Calculated properties

D022 niobium trialuminide by revTPSS -> DOS near E_F (about ±0.2 eV) 0.162 states/eV per atom, average electron speed at the Fermi level 2.914 10⁵ m/s
IrNi intermetallic in Pmmn, orthorhombic by r2SCAN+rVV10 -> atomic volume 12.4 Å^3/atom
ordered Si0.25Ge0.75O2 in P-4, tetragonal, biaxially strained by -2.4% in the (001) plane by MACE-MPA-0 (machine-learned potential) -> atomic volume 16.2 Å^3/atom
IrN2 (iridium dinitride) in P21/c, monoclinic, uniaxial [100] strain of -0.75% by B3LYP+SOC -> elastic strain energy 1.218 meV per atom, uniaxial stress σ (positive in tension) -5.558 GPa